DFT results

Formula & Space group & System & Theory & Remark & Result \\
\hline
h-BN & P63/mmc & B on N's site next to Mg on B's site, at the measured lattice, charge 0, spin 1/2, about C1 symmetry, nucleus: N with 3 B at 1.44 to 1.45 Å, 3.15 Å from the atom with the most spin, mean of 2 alike & HSE06 hybrid DFT & - & isotropic hyperfine parameter A$_{iso}$ of ¹⁴N 3.55 MHz; axial part b of the ¹⁴N hyperfine interaction (A∥ = a$_{iso}$ + 2b) 1.18 MHz; ¹⁴N quadrupole coupling constant e²qQ/h -0.12 MHz; asymmetry parameter η 0.24; Voronoi spin population of the atom 0.022 electrons; s contribution to the site's PAW-sphere spin magnetisation 0.001 electrons \\
w-AlN & - & molybdenum dopant on an aluminum site, charge +1, spin 1, about C3v symmetry, nucleus: N with 3 Al at 1.91 Å and 1 Mo at 2.06 Å, 2.06 Å from the atom with the most spin & PBEsol on HSE06 geometries & - & isotropic hyperfine parameter A$_{iso}$ of ¹⁴N -2.24 MHz; axial part b of the ¹⁴N hyperfine interaction (A∥ = a$_{iso}$ + 2b) -1.15 MHz; ¹⁴N quadrupole coupling constant e²qQ/h 0.74 MHz; Voronoi spin population of the atom 0.097 electrons \\
wurtzite GaN & P63mc & Hg on Ga's site, charge +1, spin 1, about Cs symmetry, nucleus: N with 3 Ga at 1.95 to 1.96 Å and 1 Hg at 2.29 Å, with the most spin, mean of 2 alike & PBEsol on HSE06 geometries & - & isotropic hyperfine parameter A$_{iso}$ of ¹⁴N 5.37 MHz; axial part b of the ¹⁴N hyperfine interaction (A∥ = a$_{iso}$ + 2b) 6.94 MHz; ¹⁴N quadrupole coupling constant e²qQ/h 1.93 MHz; Voronoi spin population of the atom 0.324 electrons \\
beta-Si$_3$N$_4$ & P6$_3$/m & rhodium in an interstitial position, charge +2, spin 1/2, about Ci symmetry, nucleus: N with 3 Si at 1.75 to 1.76 Å and 1 Rh at 2.49 Å, 2.49 Å from the atom with the most spin, mean of 2 alike & HSE06 hybrid DFT & - & isotropic hyperfine parameter A$_{iso}$ of ¹⁴N 16.2 MHz; axial part b of the ¹⁴N hyperfine interaction (A∥ = a$_{iso}$ + 2b) 5.38 MHz; ¹⁴N quadrupole coupling constant e²qQ/h -1.26 MHz; asymmetry parameter η 0.27; Voronoi spin population of the atom 0.095 electrons; s contribution to the site's PAW-sphere spin magnetisation 0.006 electrons \\
sinoite (Si$_2$N$_2$O) & - & boron–nitrogen complex (B$_\text{Si}$–N$_\text{O}$), charge 0, spin 1, about C1 symmetry, nucleus: N with 3 Si at 1.71 to 1.73 Å, 2.79 Å from the atom with the most spin & r²SCAN on HSE06 geometries & in a test radical the isotropic part was over 25% off the all-electron value & isotropic hyperfine parameter A$_{iso}$ of ¹⁴N 3.18 MHz; axial part b of the ¹⁴N hyperfine interaction (A∥ = a$_{iso}$ + 2b) 1.33 MHz \\